Simulation summary

At the r²SCAN level, an O atom (bonded to 1 In and 3 Zn; 3.26 Å from the defect) at an O vacancy (charge +2; the missing O was bonded to 2 In and 1 Ga; nearest metals In at 2.6 Å, In at 2.6 Å, Zn at 2.8 Å, In at 2.9 Å and Ga at 3.1 Å) in amorphous InGaZnO4 (cooled at 270 K/ps) (remark: such values missed their lab check; a learned potential made the glass) shows a NQCC C_Q for ¹⁷O of 1.81 MHz and an electric field gradient asymmetry parameter of 0.40.